formula  system  method  remark  result
clean TiN(100) surface  reaction MoO2Cl2 → MoO2Cl* + Cl* at a full inhibitor layer of acetylacetone (enol) (bound by Hacac → C5H7O2* + ½ H2; 3.4 per nm²), lateral cell area 1.78 nm², under 10 Pa of gas  transition-state theory on rev-vdW-DF2//r²SCAN+rVV10  not checked against measurements; the adsorbed precursor is ionized, so this holds only at about one per cell; with estimated vibrations  Arrhenius activation energy of the reaction from the adsorbed state (400 °C) 1.45 eV; log10 of the rate constant of the reaction from the adsorbed state in s⁻¹ (400 °C) -0.3; log10 of the forward rate per site in s⁻¹, ignoring the reverse reaction (400 °C) -7.1
amorphous Al2O3 film surface with an areal OH density of 7.2/nm²  reaction O-H* + GaMe3 → O-GaMe2* + CH4 (GaMe3 = trimethylgallium) at a full inhibitor layer of (dimethylamino)trimethylsilane (bound by SiMe3(NMe2) + H* → SiC3H9* + C2H7N; 2.7 per nm²), less one molecule per cell,, lateral cell area 1.11 nm², under 10 Pa of gas  transition-state theory on optB88-vdW//r²SCAN+rVV10  not checked against measurements; one patch of a glass that a learned potential made; the slab has a lower form; with estimated vibrations  Arrhenius activation energy of the reaction from the adsorbed state (250 °C) 0.39 eV; log10 of the rate constant of the reaction from the adsorbed state in s⁻¹ (250 °C) 9.4; log10 of the reverse rate constant in s⁻¹ (250 °C) -6.9; Arrhenius activation energy of desorption of the gaseous product (250 °C) 0.24 eV; log10 of the rate constant of desorption of the gaseous product in s⁻¹ (250 °C) 10.1; log10 of the reaction probability per collision (250 °C) 0.0
amorphous HfO2 film surface with an areal OH density of 6.7/nm²  reaction [C2H3O2]* + Hf(OtBu)4 → OtBu* + [C2H3O2]Hf(OtBu)3* (Hf(OtBu)4 = tetrakis(tert-butoxo)hafnium) at a full inhibitor layer of acetic acid (bound by AcOH + OH* → C2H3O2* + H2O; 6.7 per nm²), lateral cell area 1.19 nm², under 10 Pa of gas  transition-state theory on ωB97M-V//r²SCAN+rVV10  not checked against measurements; crowded by its periodic images; from a constrained structure, not a true saddle; one patch of a glass that a learned potential made; other bonds change too; with estimated vibrations  Arrhenius activation energy of the reaction from the adsorbed state (250 °C) 2.13 eV; log10 of the rate constant of the reaction from the adsorbed state in s⁻¹ (250 °C) -7.4; log10 of the forward rate per site in s⁻¹, ignoring the reverse reaction (250 °C) -14.5
NH2/NH-terminated amorphous Si3N4 (4.3 NH2/nm², 4.3 NH/nm²)  reaction Ru(tmm)(CO)3 → Ru(tmm)(CO)2* + CO (Ru(tmm)(CO)3 = tricarbonyl(trimethylenemethane)ruthenium) at a full inhibitor layer of butanal (bound by butanal → C4H8O*; 0.9 per nm²), lateral cell area 1.16 nm², under 10 Pa of gas  transition-state theory on optB88-vdW//r²SCAN+rVV10  not checked against measurements; an unconfirmed saddle; its edge-sharing tetrahedra may be unusually reactive; one patch of a glass that a learned potential made; the slab has a lower form; with estimated vibrations  Arrhenius activation energy of the reaction from the adsorbed state (250 °C) 1.59 eV; log10 of the rate constant of the reaction from the adsorbed state in s⁻¹ (250 °C) -1.8; log10 of the reverse rate constant in s⁻¹ (250 °C) 3.6; log10 of the reaction probability per collision (250 °C) -11.7
methyl-functionalized amorphous SiO2 (model of SiOCH) with 2.8 Si-CH3/nm² and 1.4 OH/nm²  reaction C2H3O2* + H2 → AcOH + H* at a full inhibitor layer of acetic acid (bound by AcOH + OH* → C2H3O2* + H2O; 0.7 per nm²), lateral cell area 1.45 nm², under 10 Pa of gas  transition-state theory on optB88-vdW//r²SCAN+rVV10  r2SCAN+rVV10 missed its lab check on layers' densities and losses; one patch of a glass that a learned potential made; the slab may have a lower form  Arrhenius activation energy of the reaction from the adsorbed state (250 °C) 1.54 eV; log10 of the rate constant of the reaction from the adsorbed state in s⁻¹ (250 °C) -5.2; log10 of the reverse rate constant in s⁻¹ (250 °C) 3.9; Arrhenius activation energy of desorption of the gaseous product (250 °C) 0.44 eV; log10 of the rate constant of desorption of the gaseous product in s⁻¹ (250 °C) 11.8; log10 of the reaction probability per collision (250 °C) -17.5
bare Ru(0001)  reaction Ru(PhEt)(Et-chd) → Ru(PhEt)* + Et-chd* (Ru(PhEt)(Et-chd) = (1-ethyl-1,4-cyclohexadiene)(ethylbenzene)ruthenium), 1.01 nm² cell, gas at 10 Pa  transition-state theory on optB88-vdW//r²SCAN+rVV10  r2SCAN+rVV10 missed its lab check on sticking probabilities; a higher saddle may lie on the way; crowded by its periodic images; the adsorbed molecule has a nearly broken bond  Arrhenius activation energy of the reaction from the adsorbed state (250 °C) 1.06 eV; log10 of the rate constant of the reaction from the adsorbed state in s⁻¹ (250 °C) 4.3
clean W(110)  reaction Hf(NEtMe)4 → C12H31HfN4* + H* (by C-H scission; Hf(NEtMe)4 = tetrakis(ethylmethylamido)hafnium) at a full inhibitor layer of (dimethylamino)trimethylsilane (bound by SiMe3(NMe2) → SiC5H14N* + ½ H2; 2.0 per nm²), less one molecule per cell,, lateral cell area 1.48 nm², under 10 Pa of gas  transition-state theory on optB88-vdW//r²SCAN+rVV10  not checked against measurements; with estimated vibrations  Arrhenius activation energy of the reaction from the adsorbed state (250 °C) 0.52 eV; log10 of the rate constant of the reaction from the adsorbed state in s⁻¹ (250 °C) 8.1; log10 of the reverse rate constant in s⁻¹ (250 °C) -1.5; log10 of the reaction probability per collision (250 °C) 0.0
amorphous TiO2 film surface with an areal OH density of 4.1/nm²  reaction O-H* + Hf(NMe2)4 → O-Hf(NMe2)3* + HNMe2 (Hf(NMe2)4 = tetrakis(dimethylamido)hafnium) at a full inhibitor layer of (dimethylamino)trimethylsilane (bound by SiMe3(NMe2) + H* → SiC3H9* + C2H7N; 3.4 per nm²), less one molecule per cell,, lateral cell area 1.46 nm², under 10 Pa of gas  transition-state theory on HSE06-D3(BJ)//r²SCAN+rVV10  not checked against measurements; one patch of a glass that a learned potential made; with estimated vibrations  Arrhenius activation energy of the reaction from the adsorbed state (250 °C) 0.02 eV; log10 of the rate constant of the reaction from the adsorbed state in s⁻¹ (250 °C) 8.9; log10 of the reverse rate constant in s⁻¹ (250 °C) 3.1; log10 of the reaction probability per collision (250 °C) -2.0
bare Cu(111)  reaction Ru(EtCp)2 → C14H17Ru* + H* (by C-H scission; Ru(EtCp)2 = bis(ethylcyclopentadienyl)ruthenium) at a full inhibitor layer of 1-hexyne (bound by BuCCH → C6H9* + ½ H2; 6.1 per nm²), 1.48 nm² cell, gas at 10 Pa  transition-state theory on r²SCAN+rVV10  not checked against measurements; a surface atom is drawn up, over an unknown barrier; from a constrained structure, not a true saddle; with estimated vibrations  Arrhenius activation energy of the reaction from the adsorbed state (250 °C) 4.13 eV; log10 of the prefactor of the reaction from the adsorbed state in s⁻¹ (250 °C) 13.9; log10 of the rate constant of the reaction from the adsorbed state in s⁻¹ (250 °C) -25.9; log10 of the reaction probability per collision (250 °C) -41.3
amorphous Ta2O5 film surface with an areal OH density of 4.7/nm²  reaction O-H* + Mo(PhEt)2 → O-Mo(PhEt)(PhEt·H)* (Mo(PhEt)2 = bis(ethylbenzene)molybdenum), lateral cell area 1.27 nm², under 10 Pa of gas  transition-state theory on r²SCAN+rVV10  this method missed its lab check on sticking probabilities; a lower path may exist; crowded by its periodic images; one patch of a glass that a learned potential made; the slab has a lower form  Arrhenius activation energy of the reaction from the adsorbed state (250 °C) 1.24 eV; log10 of the prefactor of the reaction from the adsorbed state in s⁻¹ (250 °C) 12.5; log10 of the rate constant of the reaction from the adsorbed state in s⁻¹ (250 °C) 0.6; log10 of the forward rate per site in s⁻¹, ignoring the reverse reaction (250 °C) -1.5
hydroxylated monoclinic ZrO2(-111) with 4.5 bridging OH nm⁻²  reaction O-H* + RuCp2 → O-Ru(C5H5)* + CpH (RuCp2 = bis(cyclopentadienyl)ruthenium), lateral cell area 1.33 nm², under 10 Pa of gas  transition-state theory on rev-vdW-DF2//r²SCAN+rVV10  this method missed its lab check on sticking probabilities  Arrhenius activation energy of the reaction from the adsorbed state (250 °C) 1.82 eV; log10 of the rate constant of the reaction from the adsorbed state in s⁻¹ (250 °C) -5.3; log10 of the reverse rate constant in s⁻¹ (250 °C) 7.8; log10 of the reaction probability per collision (250 °C) -16.2
clean Mo(110)  reaction Ru(EtCp)2 → C14H17Ru* + H* (by C-H scission; Ru(EtCp)2 = bis(ethylcyclopentadienyl)ruthenium) at a full inhibitor layer of (dimethylamino)trimethylsilane (bound by SiMe3(NMe2) → SiC5H14N* + ½ H2; 2.0 per nm²), less one molecule per cell,, lateral cell area 1.54 nm², under 10 Pa of gas  transition-state theory on r²SCAN+rVV10  not checked against measurements; an unconfirmed saddle; with estimated vibrations  Arrhenius activation energy of the reaction from the adsorbed state (250 °C) 0.27 eV; log10 of the prefactor of the reaction from the adsorbed state in s⁻¹ (250 °C) 13.1; log10 of the rate constant of the reaction from the adsorbed state in s⁻¹ (250 °C) 10.5; log10 of the reverse rate constant in s⁻¹ (250 °C) 10.3; log10 of the reaction probability per collision (250 °C) 0.0
hydroxylated wurtzite ZnO(0001), with 5.6 bridging OH per nm²  reaction MoO2Cl2 → MoO2Cl* + Cl*, 1.08 nm² cell, gas at 10 Pa  transition-state theory on ωB97M-V//r²SCAN+rVV10  r2SCAN+rVV10 missed its lab check on sticking probabilities; a higher saddle may lie on the way; a lower path may exist; includes a rearrangement of the surface; other bonds change too; the polar slab has an unscreened field  Arrhenius activation energy of the reaction from the adsorbed state (250 °C) 0.21 eV; log10 of the rate constant of the reaction from the adsorbed state in s⁻¹ (250 °C) 10.7; log10 of the forward rate per site in s⁻¹, ignoring the reverse reaction (250 °C) 4.2